Simulation summary

Crystal & Symmetry & System & Method & Remark & Effective activation energy at 300 °C of diffusion by the Ti interstitial, formation plus migration (along c) [eV] \\
\hline
orthorhombic Al$_{2}$Ti & Cmmm, no. 65 & off-stoichiometric with 0.2 at% extra Al, axes chosen so that a < b & PBEsol + dilute-defect thermodynamics & the same calculation in r2SCAN missed its lab check on diffusion in compounds; a lower path may exist; may not be converged with the cell's size & 6.26 \\